LiAc3Mn2O9 (P-3m1, no. 164)
functional: r2SCAN+U
nearest neighbours (Mn–O): 1.84 Å
nearest neighbours (Li–O): 2.06 Å
nearest neighbours (Ac–O): 2.74 Å

Yb2SnGe2 (P4/mbm, no. 127)
functional: r2SCAN
nearest neighbours (Ge–Ge): 2.50 Å
nearest neighbours (Sn–Ge): 2.93 Å
nearest neighbours (Yb–Ge): 3.01 Å